DFT results

Cl bound to the Ti vacancy in TiRu [Pm-3m, #221] was studied in r²SCAN (remark: not checked against measurements), where its log10 of the vacancy concentration per host atom required to trap 50% of the Cl at 100 °C equals -58.7, its log10 of the vacancy concentration per host atom required to trap 50% of the Cl at 400 °C equals -33.2 and its log10 of the vacancy concentration per host atom required to trap 50% of the Cl at 800 °C equals -21.4.